| crystal | symmetry | system | method | remark | result |
|---|---|---|---|---|---|
| PtS4Ti | P2/m | - | PBE+D3(BJ) | - | minimum first-shell coordination distance d_min of Ti 2.414 angstrom; first-shell Ti bond distance (max.) 2.437 angstrom |
| Al6NbTi | C2/m | - | LDA | - | minimum first-shell coordination distance d_min of Ti 2.662 angstrom; first-shell Ti bond distance (max.) 2.860 angstrom |
| TiVO4 | Pc | - | GGA-PBEsol | - | minimum first-shell coordination distance d_min of Ti 1.857 angstrom; first-shell Ti bond distance (max.) 2.110 angstrom |
| S8SnTiZr2 | P2/m | - | PBE+D3(BJ) | - | minimum first-shell coordination distance d_min of Ti 2.454 angstrom; first-shell Ti bond distance (max.) 2.470 angstrom |
| Ba2O6TiZr | P4/mmm | +1.5% uniaxial strain along [001] | LDA | doubtful | minimum first-shell coordination distance d_min of Ti 1.899 angstrom |
| HfTi3Si2Ge2 | Pm | - | GGA-PBE | - | minimum first-shell coordination distance d_min of Ti 2.573 angstrom; first-shell Ti bond distance (max.) 2.959 angstrom |
| TiO2(B) | C2/m | - | r²SCAN | - | minimum first-shell coordination distance d_min of Ti 1.770 angstrom; first-shell Ti bond distance (max.) 2.130 angstrom |
| HfSi4TiV2 | Pm | - | GGA-PBEsol | - | minimum first-shell coordination distance d_min of Ti 2.581 angstrom; first-shell Ti bond distance (max.) 2.800 angstrom |